Simulation summary

- zinc-blende GeSi, start: r²SCAN, carriers: holes: G0W0 from r²SCAN single-shot GW effective mass of holes in the lightest direction 0.32 m_0, one-shot GW effective mass of holes in the heaviest direction 0.32 m_0, assured hole DOS mass m_dh from single-shot GW 0.56 m_0, p-type Fermi surface complexity factor N_v*K* from G0W0 2.3, assured hole Fermi-surface complexity factor N_v*K* at the G₀W₀ level 2.3
- Mg16SiC7 (#225), start: HSE06, carriers: holes: G0W0 from HSE06 single-shot GW effective mass of holes in the lightest direction 0.75 m_0, one-shot GW effective mass of holes in the heaviest direction 0.75 m_0, assured hole DOS mass m_dh from single-shot GW 1.41 m_0, p-type Fermi surface complexity factor N_v*K* from G0W0 2.6, assured hole Fermi-surface complexity factor N_v*K* at the G₀W₀ level 2.6